{"compound": "diffusion of the N vacancy along the (10-13) twin boundary in WC-type TaN", "method": "r2SCAN meta-GGA", "remark": "not checked against measurements", "defect formation energy at the boundary minus that of the same defect in bulk TaN [eV]": -2.63}